Computed values

Compound & Symmetry & Theory & Mean nearest-neighbour (NN) distance of fluorine for a coordination number of 6 [angstrom] & Mean nearest-neighbour (NN) distance of hydrogen for a coordination number of 6 [angstrom] \\
\hline
Li6H5F & C2/m, no. 12 & GGA-PBEsol & 1.984 & 1.998 \\